Relaxed structures from a DFT study of the reaction O-H* + O-InEt2* → (O)2InEt* + C2H6 (later ligand exchange; following O-H* + InEt3 → O-InEt2* + C2H6; the grafted In is bonded to one O and one OH of the surface) on amorphous SiO2 with 4.1 OH per nm²

They can include metastable forms, forms that only their symmetry keeps from distorting, and reference structures, such as a clean host or a free molecule. Many lattices were held, and may come from another functional. Learned potentials proposed many of the starting structures, and made any amorphous part.

A slab (4 C, 21 H, 1 In, 60 O and 29 Si atoms), relaxed in r2SCAN+rVV10 with the first 34 atoms held:
115
Lattice="12.0481 0 0 -0.1842 12.0409 0 0 0 27.5" pbc="T T F"
H 6.495 8.504 6
H 1.397 2.37 6.221
H 5.891 4.253 6.189
H 11.44 11.547 6.235
O 0.269 11.591 6.618
O 0.771 2.226 6.933
O 8.161 3.645 7.092
H 10.633 4.226 7.212
Si 6.606 3.958 7.436
Si 6.571 8.685 7.449
Si 0.771 0.764 7.654
O 7.192 10.182 7.743
H 2.94 4.14 7.884
Si 9.444 3.98 8.027
O 5.941 2.668 8.148
O 7.549 7.546 8.092
O 5.076 8.57 8.086
O 2.237 0.405 8.21
O 6.488 5.182 8.481
O 9.145 0.083 8.704
O 11.695 0.874 8.784
O 9.067 5.368 8.81
O 3.884 10.753 8.875
O 9.703 2.679 8.951
Si 7.654 6.183 8.968
Si 7.948 10.878 9
Si 3.326 0.06 9.347
Si 10.2 1.178 9.301
Si 4.285 9.267 9.312
O 8.806 9.659 9.647
O 2.968 8.441 9.835
O 6.863 11.426 10.101
O 5.329 9.28 10.562
O 2.308 11.819 10.685
Si 3.015 4.295 9.331
O 3.003 5.891 9.47
O 4.471 1.165 9.662
Si 5.365 2.517 9.668
O 4.388 3.753 9.989
O 1.813 3.579 10.155
O 7.311 6.413 10.534
Si 2.846 7.022 10.581
O 6.536 2.629 10.799
O 10.367 1.096 10.9
Si 9.197 9.472 11.216
O 1.409 6.791 11.298
O 10.688 9.981 11.501
O 11.741 3.281 11.559
O 4.133 7.035 11.585
Si 1.309 3.308 11.674
O 9.001 7.953 11.699
Si 7.12 11.499 11.706
O 9.059 3.192 11.758
Si 10.464 2.364 11.911
Si 4.965 8.404 11.912
O 8 0.868 11.997
Si 7.63 2.436 11.983
Si 7.655 7.083 11.955
Si 2.011 0.278 12.143
O 8.176 10.356 12.107
O 1.956 1.911 12.227
O 0.336 11.776 12.367
O 6.413 8.002 12.489
O 1.714 4.568 12.645
Si 1.186 6.113 12.765
Si 11.449 10.55 12.807
O 5.886 11.382 12.753
O 3.998 9.266 12.871
O 7.927 6.052 13.166
O 0.268 9.299 13.348
O 2.764 11.618 13.271
O 10.72 1.82 13.402
O 11.726 6.131 13.366
O 7.153 2.748 13.496
O 1.987 7.157 13.735
O 10.397 11.189 13.886
Si 3.375 10.282 13.969
H 5.666 4.775 14.31
H 3.91 4.676 14.381
H 4.699 6.249 14.417
Si 1.184 8.436 14.379
Si 5.951 11.341 14.405
Si 10.328 0.662 14.459
H 8.028 10.539 14.644
Si 8.254 6.497 14.706
O 9.701 7.247 14.667
O 8.756 0.876 14.764
C 4.779 5.218 14.77
Si 11.173 6.6 14.849
Si 7.45 1.867 14.856
O 2.301 9.483 14.895
O 7.124 10.308 14.896
O 4.572 10.722 14.949
O 6.249 0.786 15.007
H 7.081 8.506 15.097
O 7.132 7.55 15.31
O 0.149 7.747 15.425
O 11.252 0.77 15.781
O 8.188 5.314 15.773
H 7.813 3.79 15.905
O 11.097 5.334 15.853
O 7.537 2.85 16.109
H 10.18 5.09 16.074
H 11.309 1.619 16.226
C 4.826 5.139 16.295
H 4.871 4.1 16.637
H 3.939 5.591 16.748
In 6.57 6.081 17.126
H 8.995 8.229 17.421
H 9.711 6.693 17.898
C 9.073 7.51 18.242
C 7.705 7.013 18.699
H 7.094 7.834 19.089
H 9.601 8.012 19.06
H 7.797 6.283 19.509

A slab (4 C, 21 H, 1 In, 60 O and 29 Si atoms), relaxed in r2SCAN+rVV10 with the first 34 atoms held:
115
Lattice="12.0481 0 0 -0.1842 12.0409 0 0 0 27.5" pbc="T T F"
H 6.495 8.504 6
H 1.397 2.37 6.221
H 5.891 4.253 6.189
H 11.44 11.547 6.235
O 0.269 11.591 6.618
O 0.771 2.226 6.933
O 8.161 3.645 7.092
H 10.633 4.226 7.212
Si 6.606 3.958 7.436
Si 6.571 8.685 7.449
Si 0.771 0.764 7.654
O 7.192 10.182 7.743
H 2.94 4.14 7.884
Si 9.444 3.98 8.027
O 5.941 2.668 8.148
O 7.549 7.546 8.092
O 5.076 8.57 8.086
O 2.237 0.405 8.21
O 6.488 5.182 8.481
O 9.145 0.083 8.704
O 11.695 0.874 8.784
O 9.067 5.368 8.81
O 3.884 10.753 8.875
O 9.703 2.679 8.951
Si 7.654 6.183 8.968
Si 7.948 10.878 9
Si 3.326 0.06 9.347
Si 10.2 1.178 9.301
Si 4.285 9.267 9.312
O 8.806 9.659 9.647
O 2.968 8.441 9.835
O 6.863 11.426 10.101
O 5.329 9.28 10.562
O 2.308 11.819 10.685
Si 3.014 4.294 9.331
O 2.996 5.889 9.474
O 4.471 1.165 9.662
Si 5.365 2.517 9.668
O 4.387 3.753 9.99
O 1.811 3.573 10.148
O 7.309 6.42 10.532
Si 2.844 7.024 10.583
O 6.534 2.624 10.803
O 10.363 1.096 10.9
Si 9.2 9.473 11.214
O 1.406 6.798 11.301
O 10.689 9.986 11.499
O 11.736 3.283 11.552
O 4.133 7.033 11.585
Si 1.305 3.308 11.668
O 9.006 7.955 11.697
Si 7.117 11.494 11.706
O 9.053 3.187 11.767
Si 10.462 2.364 11.912
Si 4.966 8.402 11.913
O 7.996 0.862 12.007
Si 7.625 2.43 11.988
Si 7.66 7.085 11.954
Si 2.012 0.279 12.143
O 8.176 10.353 12.107
O 1.952 1.913 12.225
O 0.338 11.774 12.372
O 6.413 7.998 12.492
O 1.713 4.57 12.634
Si 1.184 6.114 12.766
Si 11.446 10.551 12.809
O 5.883 11.371 12.751
O 3.996 9.266 12.867
O 7.946 6.047 13.15
O 0.26 9.296 13.35
O 2.769 11.622 13.269
O 10.728 1.82 13.4
O 11.73 6.127 13.379
O 7.14 2.737 13.503
O 1.989 7.157 13.737
O 10.388 11.193 13.881
Si 3.375 10.282 13.966
H 5.523 4.831 14.156
H 3.37 3.558 14.364
Si 1.183 8.438 14.379
Si 5.956 11.313 14.403
Si 10.337 0.666 14.462
H 8.019 10.446 14.579
Si 8.278 6.451 14.705
O 9.709 7.231 14.693
O 8.772 0.91 14.789
H 4.282 5.895 14.818
Si 7.437 1.853 14.86
Si 11.186 6.594 14.868
O 2.297 9.488 14.891
O 7.118 10.272 14.883
O 6.256 0.758 15.011
C 4.866 4.99 15.017
O 4.57 10.714 14.95
H 7.019 8.376 15.125
C 3.962 3.783 15.256
O 7.122 7.432 15.345
O 0.158 7.749 15.433
H 4.532 2.882 15.502
O 8.249 5.202 15.689
O 11.279 0.763 15.77
H 7.933 3.72 15.889
O 11.129 5.333 15.879
O 7.471 2.852 16.115
H 3.258 3.957 16.075
H 10.214 5.081 16.1
H 11.361 1.613 16.211
In 6.209 5.448 16.629
H 8.754 6.706 18.155
H 8.798 4.992 18.545
C 6.802 5.863 18.65
C 8.318 5.94 18.801
H 6.323 6.806 18.931
H 6.373 5.086 19.29
H 8.596 6.181 19.833

A slab (4 C, 21 H, 1 In, 60 O and 29 Si atoms), relaxed in r2SCAN+rVV10 with the first 34 atoms held:
115
Lattice="12.0481 0 0 -0.1842 12.0409 0 0 0 27.5" pbc="T T F"
H 6.495 8.504 6
H 1.397 2.37 6.221
H 5.891 4.253 6.189
H 11.44 11.547 6.235
O 0.269 11.591 6.618
O 0.771 2.226 6.933
O 8.161 3.645 7.092
H 10.633 4.226 7.212
Si 6.606 3.958 7.436
Si 6.571 8.685 7.449
Si 0.771 0.764 7.654
O 7.192 10.182 7.743
H 2.94 4.14 7.884
Si 9.444 3.98 8.027
O 5.941 2.668 8.148
O 7.549 7.546 8.092
O 5.076 8.57 8.086
O 2.237 0.405 8.21
O 6.488 5.182 8.481
O 9.145 0.083 8.704
O 11.695 0.874 8.784
O 9.067 5.368 8.81
O 3.884 10.753 8.875
O 9.703 2.679 8.951
Si 7.654 6.183 8.968
Si 7.948 10.878 9
Si 3.326 0.06 9.347
Si 10.2 1.178 9.301
Si 4.285 9.267 9.312
O 8.806 9.659 9.647
O 2.968 8.441 9.835
O 6.863 11.426 10.101
O 5.329 9.28 10.562
O 2.308 11.819 10.685
Si 3.018 4.295 9.329
O 3.014 5.892 9.459
O 4.472 1.165 9.662
Si 5.369 2.516 9.671
O 4.387 3.75 9.99
O 1.811 3.59 10.155
O 7.329 6.412 10.541
Si 2.853 7.02 10.572
O 6.533 2.63 10.809
O 10.363 1.094 10.901
Si 9.196 9.478 11.216
O 1.408 6.785 11.277
O 10.685 9.997 11.494
O 11.736 3.277 11.556
O 4.134 7.03 11.581
Si 1.304 3.308 11.669
O 9.009 7.962 11.714
Si 7.111 11.498 11.706
O 9.054 3.187 11.77
Si 10.458 2.361 11.914
Si 4.963 8.402 11.911
O 7.989 0.865 12.002
Si 7.621 2.434 12.003
Si 7.662 7.088 11.965
Si 2.013 0.281 12.142
O 8.174 10.359 12.106
O 1.957 1.915 12.224
O 0.336 11.783 12.367
O 6.411 8.001 12.483
O 1.698 4.569 12.648
Si 1.176 6.118 12.742
O 5.867 11.367 12.735
Si 11.444 10.561 12.803
O 3.98 9.262 12.857
O 7.944 6.078 13.194
O 11.71 6.141 13.337
O 0.254 9.299 13.338
O 2.762 11.621 13.271
O 10.728 1.821 13.406
O 7.157 2.748 13.518
O 1.973 7.155 13.722
O 10.4 11.199 13.889
Si 3.37 10.277 13.961
Si 1.174 8.438 14.366
Si 5.937 11.338 14.389
Si 10.306 0.677 14.46
H 5.154 4.455 14.564
H 8.021 10.578 14.608
O 8.729 0.838 14.745
Si 8.196 6.548 14.745
O 9.711 7.135 14.809
Si 7.437 1.857 14.891
H 2.815 3.56 14.873
Si 11.207 6.556 14.853
O 2.286 9.486 14.884
O 7.128 10.332 14.88
O 4.566 10.707 14.941
O 6.208 0.789 14.97
H 7.105 8.533 15.111
O 7.127 7.584 15.331
O 0.145 7.746 15.415
H 3.979 2.419 15.536
C 4.663 4.497 15.543
H 8.366 4.375 15.589
H 4.243 5.503 15.646
C 3.575 3.429 15.653
O 8.028 5.28 15.749
O 11.222 0.953 15.767
H 11.896 4.612 15.786
O 11.186 5.257 15.819
O 7.574 2.794 16.143
H 10.995 0.517 16.591
H 3.062 3.464 16.619
In 6.278 4.308 16.964
H 9.198 4.796 18.262
H 8.761 3.137 18.641
C 8.612 4.176 18.945
C 7.133 4.558 18.926
H 6.985 5.604 19.213
H 6.556 3.954 19.633
H 9.037 4.296 19.948

A slab (4 C, 21 H, 1 In, 60 O and 29 Si atoms), relaxed in r2SCAN+rVV10 with the first 34 atoms held:
115
Lattice="12.0481 0 0 -0.1842 12.0409 0 0 0 27.5" pbc="T T F"
H 6.495 8.504 6
H 1.397 2.37 6.221
H 5.891 4.253 6.189
H 11.44 11.547 6.236
O 0.269 11.59 6.618
O 0.771 2.226 6.933
O 8.161 3.645 7.092
H 10.634 4.226 7.212
Si 6.606 3.958 7.436
Si 6.571 8.685 7.449
Si 0.771 0.764 7.654
O 7.192 10.182 7.744
H 2.94 4.14 7.884
Si 9.444 3.98 8.027
O 5.941 2.668 8.148
O 7.549 7.546 8.092
O 5.076 8.57 8.086
O 2.237 0.405 8.21
O 6.488 5.182 8.481
O 9.145 0.083 8.704
O 11.695 0.874 8.784
O 9.067 5.368 8.81
O 3.884 10.753 8.875
O 9.703 2.679 8.951
Si 7.654 6.183 8.968
Si 7.948 10.878 9
Si 3.326 0.06 9.346
Si 10.2 1.178 9.301
Si 4.285 9.267 9.312
O 8.806 9.659 9.647
O 2.968 8.441 9.835
O 6.863 11.426 10.101
O 5.329 9.28 10.562
O 2.308 11.819 10.685
Si 3.016 4.295 9.331
O 3.005 5.891 9.468
O 4.471 1.165 9.662
Si 5.365 2.517 9.668
O 4.388 3.752 9.99
O 1.813 3.58 10.154
O 7.313 6.412 10.535
Si 2.846 7.022 10.58
O 6.537 2.628 10.798
O 10.367 1.097 10.9
Si 9.195 9.471 11.217
O 1.409 6.789 11.296
O 10.685 9.982 11.504
O 11.741 3.283 11.556
O 4.132 7.035 11.586
Si 1.31 3.309 11.674
O 8.999 7.953 11.702
Si 7.118 11.501 11.706
O 9.059 3.193 11.756
Si 10.464 2.367 11.91
Si 4.964 8.404 11.912
O 7.998 0.868 12.001
Si 7.63 2.437 11.982
Si 7.654 7.082 11.958
Si 2.009 0.278 12.142
O 8.173 10.356 12.107
O 1.954 1.911 12.226
O 0.334 11.778 12.366
O 6.411 8.001 12.489
O 1.716 4.569 12.645
O 5.882 11.384 12.749
Si 1.187 6.113 12.764
Si 11.445 10.554 12.81
O 3.997 9.267 12.871
O 7.922 6.054 13.172
O 2.761 11.618 13.27
O 10.721 1.825 13.401
O 11.727 6.13 13.366
O 0.264 9.304 13.353
O 7.153 2.755 13.495
O 1.986 7.162 13.732
O 10.392 11.196 13.886
Si 3.375 10.283 13.968
H 5.639 4.785 14.385
Si 1.183 8.439 14.38
Si 5.95 11.345 14.402
Si 10.328 0.67 14.461
H 3.883 4.707 14.49
H 4.691 6.271 14.483
H 8.03 10.547 14.635
Si 8.253 6.504 14.711
O 9.704 7.247 14.664
O 8.757 0.892 14.77
Si 11.174 6.599 14.848
Si 7.446 1.877 14.857
C 4.766 5.245 14.854
O 2.302 9.484 14.896
O 7.126 10.316 14.892
O 4.572 10.725 14.948
O 6.249 0.791 15.002
H 7.089 8.522 15.093
O 7.14 7.567 15.313
O 0.15 7.746 15.425
O 11.255 0.776 15.779
O 8.186 5.33 15.789
H 7.797 3.801 15.911
O 11.097 5.333 15.852
O 7.521 2.86 16.109
H 10.18 5.1 16.083
H 11.319 1.626 16.221
C 4.838 5.194 16.379
H 4.874 4.161 16.738
H 3.965 5.667 16.838
In 6.607 6.134 17.164
H 9.172 8.12 17.398
H 9.755 6.583 18.026
C 9.164 7.468 18.275
C 7.748 7.105 18.707
H 7.18 7.995 18.997
H 9.695 7.997 19.075
H 7.753 6.443 19.579

A slab (4 C, 21 H, 1 In, 60 O and 29 Si atoms), relaxed in r2SCAN+rVV10 with the first 34 atoms held:
115
Lattice="12.0481 0 0 -0.1842 12.0409 0 0 0 27.5" pbc="T T F"
H 6.495 8.504 6
H 1.397 2.37 6.221
H 5.891 4.253 6.189
H 11.44 11.547 6.236
O 0.269 11.59 6.618
O 0.771 2.226 6.933
O 8.161 3.645 7.092
H 10.634 4.226 7.212
Si 6.606 3.958 7.436
Si 6.571 8.685 7.449
Si 0.771 0.764 7.654
O 7.192 10.182 7.744
H 2.94 4.14 7.884
Si 9.444 3.98 8.027
O 5.941 2.668 8.148
O 7.549 7.546 8.092
O 5.076 8.57 8.086
O 2.237 0.405 8.21
O 6.488 5.182 8.481
O 9.145 0.083 8.704
O 11.695 0.874 8.784
O 9.067 5.368 8.81
O 3.884 10.753 8.875
O 9.703 2.679 8.951
Si 7.654 6.183 8.968
Si 7.948 10.878 9
Si 3.326 0.06 9.346
Si 10.2 1.178 9.301
Si 4.285 9.267 9.312
O 8.806 9.659 9.647
O 2.968 8.441 9.835
O 6.863 11.426 10.101
O 5.329 9.28 10.562
O 2.308 11.819 10.685
Si 3.015 4.295 9.331
O 3.002 5.891 9.47
O 4.471 1.166 9.662
Si 5.365 2.517 9.668
O 4.388 3.753 9.989
O 1.813 3.58 10.155
O 7.312 6.413 10.535
Si 2.845 7.022 10.581
O 6.536 2.627 10.799
O 10.368 1.097 10.9
Si 9.195 9.471 11.216
O 1.408 6.791 11.299
O 10.685 9.981 11.502
O 11.74 3.283 11.557
O 4.132 7.035 11.585
Si 1.308 3.309 11.674
O 9 7.953 11.702
Si 7.119 11.5 11.706
O 9.059 3.192 11.757
Si 10.464 2.366 11.911
Si 4.963 8.405 11.912
O 8.001 0.867 11.999
Si 7.63 2.436 11.983
Si 7.653 7.083 11.958
Si 2.009 0.279 12.142
O 8.173 10.355 12.107
O 1.954 1.912 12.226
O 0.334 11.778 12.364
O 6.41 8.002 12.489
O 1.712 4.569 12.646
Si 1.184 6.114 12.766
Si 11.446 10.553 12.807
O 5.884 11.385 12.75
O 3.995 9.268 12.869
O 7.921 6.055 13.172
O 0.266 9.303 13.348
O 2.76 11.619 13.272
O 10.721 1.822 13.402
O 11.724 6.133 13.367
O 7.153 2.751 13.496
O 1.985 7.159 13.736
O 10.393 11.193 13.884
Si 3.374 10.283 13.969
H 3.894 4.722 14.374
H 5.655 4.72 14.362
H 4.77 6.248 14.35
Si 1.182 8.439 14.379
Si 5.95 11.345 14.402
Si 10.328 0.666 14.461
H 8.028 10.541 14.624
Si 8.246 6.504 14.713
O 9.697 7.245 14.671
O 8.757 0.887 14.771
C 4.779 5.236 14.764
Si 7.447 1.873 14.859
Si 11.171 6.602 14.85
O 2.301 9.484 14.896
O 7.127 10.315 14.891
O 4.572 10.724 14.947
O 6.249 0.789 15.006
H 7.086 8.526 15.093
O 7.134 7.571 15.312
O 0.147 7.75 15.425
O 11.255 0.77 15.78
O 8.165 5.327 15.786
H 7.797 3.8 15.912
O 11.096 5.336 15.855
O 7.526 2.857 16.111
H 10.181 5.095 16.084
H 11.315 1.618 16.227
C 4.769 5.25 16.29
H 4.717 4.235 16.695
H 3.906 5.797 16.681
In 6.546 6.12 17.13
H 9.006 8.215 17.504
H 9.678 6.648 17.942
C 9.059 7.473 18.305
C 7.676 6.997 18.738
H 7.078 7.82 19.14
H 9.595 7.935 19.141
H 7.743 6.245 19.53

A slab (4 C, 21 H, 1 In, 60 O and 29 Si atoms), relaxed in r2SCAN+rVV10 with the first 34 atoms held:
115
Lattice="12.0481 0 0 -0.1842 12.0409 0 0 0 27.5" pbc="T T F"
H 6.495 8.504 6
H 1.397 2.37 6.221
H 5.891 4.253 6.189
H 11.44 11.547 6.236
O 0.269 11.59 6.618
O 0.771 2.226 6.933
O 8.161 3.645 7.092
H 10.634 4.226 7.212
Si 6.606 3.958 7.436
Si 6.571 8.685 7.449
Si 0.771 0.764 7.654
O 7.192 10.182 7.744
H 2.94 4.14 7.884
Si 9.444 3.98 8.027
O 5.941 2.668 8.148
O 7.549 7.546 8.092
O 5.076 8.57 8.086
O 2.237 0.405 8.21
O 6.488 5.182 8.481
O 9.145 0.083 8.704
O 11.695 0.874 8.784
O 9.067 5.368 8.81
O 3.884 10.753 8.875
O 9.703 2.679 8.951
Si 7.654 6.183 8.968
Si 7.948 10.878 9
Si 3.326 0.06 9.346
Si 10.2 1.178 9.301
Si 4.285 9.267 9.312
O 8.806 9.659 9.647
O 2.968 8.441 9.835
O 6.863 11.426 10.101
O 5.329 9.28 10.562
O 2.308 11.819 10.685
Si 3.011 4.293 9.329
O 2.995 5.888 9.458
O 4.473 1.166 9.663
Si 5.364 2.52 9.674
O 4.386 3.756 9.988
O 1.812 3.568 10.149
O 7.306 6.425 10.528
Si 2.849 7.018 10.574
O 6.51 2.625 10.844
O 10.325 1.081 10.904
Si 9.205 9.467 11.212
O 1.41 6.788 11.286
O 11.729 3.256 11.537
O 10.694 9.979 11.498
O 4.143 7.018 11.566
Si 1.299 3.298 11.666
O 8.996 7.956 11.698
Si 7.105 11.478 11.701
O 9.034 3.173 11.765
Si 10.445 2.357 11.906
Si 4.96 8.394 11.908
Si 7.604 2.442 12.031
Si 7.651 7.08 11.959
Si 2.008 0.27 12.145
O 7.92 0.858 12.097
O 8.2 10.373 12.105
O 1.948 1.904 12.229
O 0.329 11.775 12.374
O 6.409 8.008 12.49
O 1.69 4.562 12.633
O 5.846 11.26 12.693
Si 1.17 6.112 12.75
O 3.954 9.236 12.848
Si 11.444 10.545 12.813
O 7.922 6.031 13.14
O 11.709 6.142 13.334
O 2.757 11.602 13.274
O 10.701 1.82 13.398
O 0.257 9.296 13.356
O 7.194 2.779 13.578
O 1.977 7.146 13.726
O 10.381 11.193 13.885
Si 3.354 10.249 13.961
H 5.46 5.092 14.12
Si 5.947 11.228 14.338
H 3.724 4.987 14.396
Si 1.169 8.417 14.382
H 8.003 10.332 14.397
Si 10.367 0.666 14.472
O 9.69 7.239 14.644
H 4.75 3.59 14.706
Si 8.261 6.431 14.707
Si 7.439 1.783 14.845
C 4.699 4.68 14.788
Si 11.155 6.585 14.831
O 7.146 10.249 14.838
O 6.25 0.701 14.866
O 8.822 0.935 14.901
O 2.282 9.468 14.899
O 4.571 10.66 14.932
H 7.053 8.333 15.129
O 7.121 7.392 15.354
O 0.137 7.725 15.42
O 8.384 5.133 15.615
O 11.355 0.79 15.746
O 11.087 5.306 15.816
H 10.144 5.034 15.923
H 11.616 1.672 16.025
C 4.873 5.153 16.228
O 7.333 2.605 16.263
H 4.728 6.234 16.303
H 8.008 2.339 16.903
H 4.143 4.68 16.891
In 6.837 4.804 17.035
H 9.655 3.455 17.767
H 8.566 2.438 18.748
C 9.068 3.414 18.692
C 8.08 4.574 18.798
H 8.625 5.52 18.88
H 9.793 3.414 19.513
H 7.467 4.48 19.698

A slab (4 C, 21 H, 1 In, 60 O and 29 Si atoms), relaxed in r2SCAN+rVV10 with the first 34 atoms held:
115
Lattice="12.0481 0 0 -0.1842 12.0409 0 0 0 27.5" pbc="T T F"
H 6.495 8.504 6
H 1.397 2.37 6.221
H 5.891 4.253 6.189
H 11.44 11.547 6.236
O 0.269 11.59 6.618
O 0.771 2.226 6.933
O 8.161 3.645 7.092
H 10.634 4.226 7.212
Si 6.606 3.958 7.436
Si 6.571 8.685 7.449
Si 0.771 0.764 7.654
O 7.192 10.182 7.744
H 2.94 4.14 7.884
Si 9.444 3.98 8.027
O 5.941 2.668 8.148
O 7.549 7.546 8.092
O 5.076 8.57 8.086
O 2.237 0.405 8.21
O 6.488 5.182 8.481
O 9.145 0.083 8.704
O 11.695 0.874 8.784
O 9.067 5.368 8.81
O 3.884 10.753 8.875
O 9.703 2.679 8.951
Si 7.654 6.183 8.968
Si 7.948 10.878 9
Si 3.326 0.06 9.346
Si 10.2 1.178 9.301
Si 4.285 9.267 9.312
O 8.806 9.659 9.647
O 2.968 8.441 9.835
O 6.863 11.426 10.101
O 5.329 9.28 10.562
O 2.308 11.819 10.685
Si 3.012 4.293 9.329
O 3 5.888 9.459
O 4.474 1.164 9.664
Si 5.365 2.519 9.675
O 4.386 3.753 9.99
O 1.811 3.571 10.15
O 7.303 6.426 10.527
Si 2.85 7.018 10.574
O 6.51 2.624 10.845
O 10.325 1.081 10.904
Si 9.202 9.465 11.212
O 1.412 6.786 11.285
O 11.726 3.257 11.536
O 10.692 9.976 11.497
O 4.142 7.02 11.57
Si 1.296 3.299 11.666
O 8.993 7.955 11.701
Si 7.103 11.477 11.702
O 9.034 3.172 11.769
Si 10.445 2.356 11.906
Si 4.959 8.397 11.909
Si 7.604 2.44 12.034
Si 7.647 7.08 11.959
Si 2.005 0.27 12.144
O 7.921 0.857 12.097
O 8.197 10.371 12.105
O 1.945 1.904 12.228
O 0.326 11.775 12.367
O 6.408 8.011 12.491
O 1.686 4.56 12.636
Si 1.168 6.111 12.749
O 5.845 11.262 12.694
O 3.952 9.239 12.849
Si 11.444 10.543 12.809
O 7.913 6.025 13.136
O 11.704 6.146 13.325
O 0.26 9.295 13.35
O 2.749 11.602 13.276
O 10.706 1.817 13.397
O 7.193 2.775 13.581
O 1.975 7.142 13.728
O 10.385 11.189 13.886
Si 3.349 10.25 13.962
H 5.332 5.013 14.17
Si 5.943 11.227 14.34
Si 1.166 8.414 14.38
H 7.992 10.317 14.392
Si 10.371 0.663 14.471
H 3.622 4.798 14.546
O 9.679 7.234 14.642
Si 8.251 6.421 14.704
Si 7.443 1.778 14.847
H 4.755 3.482 14.828
Si 11.147 6.584 14.823
O 7.137 10.24 14.837
O 6.253 0.699 14.87
O 8.825 0.928 14.895
C 4.637 4.569 14.889
O 2.279 9.465 14.9
O 4.564 10.664 14.933
H 7.035 8.316 15.133
O 7.108 7.375 15.357
O 0.128 7.724 15.414
O 8.38 5.121 15.608
O 11.359 0.791 15.744
O 11.08 5.303 15.805
H 10.137 5.029 15.907
H 11.627 1.673 16.015
O 7.352 2.594 16.27
C 4.862 5.093 16.304
H 4.702 6.174 16.348
H 8.065 2.358 16.88
H 4.165 4.632 17.01
In 6.856 4.788 17.053
H 9.733 3.53 17.713
C 9.165 3.451 18.648
H 8.704 2.455 18.696
C 8.135 4.57 18.79
H 8.644 5.535 18.882
H 9.905 3.469 19.456
H 7.541 4.436 19.697

A slab (4 C, 21 H, 1 In, 60 O and 29 Si atoms), relaxed in r2SCAN+rVV10 with the first 34 atoms held:
115
Lattice="12.0481 0 0 -0.1842 12.0409 0 0 0 27.5" pbc="T T F"
H 6.495 8.504 6
H 1.397 2.37 6.221
H 5.891 4.253 6.189
H 11.44 11.547 6.236
O 0.269 11.59 6.618
O 0.771 2.226 6.933
O 8.161 3.645 7.092
H 10.634 4.226 7.212
Si 6.606 3.958 7.436
Si 6.571 8.685 7.449
Si 0.771 0.764 7.654
O 7.192 10.182 7.744
H 2.94 4.14 7.884
Si 9.444 3.98 8.027
O 5.941 2.668 8.148
O 7.549 7.546 8.092
O 5.076 8.57 8.086
O 2.237 0.405 8.21
O 6.488 5.182 8.481
O 9.145 0.083 8.704
O 11.695 0.874 8.784
O 9.067 5.368 8.81
O 3.884 10.753 8.875
O 9.703 2.679 8.951
Si 7.654 6.183 8.968
Si 7.948 10.878 9
Si 3.326 0.06 9.346
Si 10.2 1.178 9.301
Si 4.285 9.267 9.312
O 8.806 9.659 9.647
O 2.968 8.441 9.835
O 6.863 11.426 10.101
O 5.329 9.28 10.562
O 2.308 11.819 10.685
Si 3.007 4.29 9.331
O 2.995 5.888 9.454
O 4.473 1.165 9.661
Si 5.366 2.518 9.676
O 4.382 3.751 9.989
O 1.803 3.58 10.158
O 7.311 6.424 10.531
Si 2.851 7.016 10.57
O 6.514 2.626 10.838
O 10.33 1.085 10.904
Si 9.216 9.478 11.209
O 1.415 6.784 11.291
O 10.706 9.987 11.497
O 11.724 3.257 11.561
O 4.148 7.013 11.562
Si 1.294 3.299 11.675
O 9.007 7.965 11.694
Si 7.107 11.475 11.702
O 9.029 3.166 11.791
Si 10.441 2.349 11.925
Si 4.958 8.395 11.903
Si 7.592 2.435 12.046
Si 7.658 7.098 11.951
Si 2.018 0.272 12.149
O 7.918 0.854 12.087
O 8.209 10.375 12.101
O 1.953 1.906 12.226
O 0.345 11.769 12.392
O 6.407 8.007 12.489
O 1.698 4.561 12.647
O 5.854 11.232 12.694
Si 1.184 6.112 12.757
O 3.939 9.229 12.835
Si 11.441 10.552 12.822
O 7.953 6.071 13.152
O 2.783 11.614 13.272
O 10.707 1.802 13.411
O 11.725 6.149 13.357
O 0.242 9.29 13.368
O 7.142 2.771 13.573
O 1.99 7.154 13.727
O 10.373 11.194 13.888
Si 3.369 10.253 13.952
Si 5.961 11.219 14.341
Si 1.183 8.43 14.379
Si 10.319 0.662 14.489
H 8.044 10.392 14.484
Si 8.296 6.511 14.698
O 9.735 7.275 14.681
O 7.161 10.233 14.844
O 6.227 0.682 14.862
O 8.773 0.937 14.866
Si 7.387 1.809 14.906
Si 11.196 6.604 14.855
O 2.289 9.485 14.893
O 4.593 10.614 14.927
H 7.061 8.393 15.119
O 7.141 7.448 15.343
H 3.758 5.217 15.436
O 0.182 7.732 15.446
O 8.401 5.196 15.609
H 4.598 6.766 15.58
O 11.286 0.748 15.783
O 11.146 5.34 15.86
H 10.237 4.996 15.952
C 4.072 5.991 16.141
H 11.275 1.56 16.296
O 7.244 2.626 16.253
In 6.725 4.54 16.538
H 3.16 6.437 16.552
H 9.585 2.918 17.16
C 4.931 5.433 17.275
H 4.411 4.659 17.845
H 5.246 6.217 17.967
H 10.837 3.71 18.142
C 9.871 3.202 18.176
H 8.733 5.052 18.241
H 9.981 2.282 18.756
H 7.83 3.596 18.802
C 8.806 4.102 18.787
H 9.028 4.366 19.824
